Computed values

At the RPBE ΔSCF on r²SCAN+rVV10 geometries level, a surface Ir atom (bonded to 9 Ir, and to Al of the adsorbate; 1.2 Å below the adsorbate-free surface's top heavy atom) beside reacted AlMe2(OiPr) (split into C4H10AlO (on Ir and O) and CH3 (on O)) on (111) surface of iridium with 25% of its fcc hollows occupied by oxygen in a 2×2 superstructure (surface concentration Γ = 0.98 nm⁻²) (remark: its lab check passed, but had no case like this; other products may be lower) shows an Ir 4f7/2 core-level binding energy relative to E<sub>F</sub> (calibrated against one experimental peak) of 60.12 eV and an iridium 4f7/2 core-electron binding energy shift (ΔCEBE) from the same level in the substrate of -0.69 eV.